{"formula": "reaction HCOOH* → HCO* + OH* on Ir(111) precovered with 2.5 Me-amd per nm²", "case": "1.61 nm² cell, Me-amd: N,N'-dimethylacetamidinate", "xc": "rev-vdW-DF2", "remark": "not checked against measurements", "reaction energy E_rxn, non-interacting separate adsorbates [eV]": 0.20}
{"formula": "CH2CHCH* → CHCHCH* + H* on Rh(100)", "xc": "optB88-vdW//rev-vdW-DF2", "remark": "not checked against measurements", "reaction energy E_rxn, non-interacting separate adsorbates [eV]": -0.22}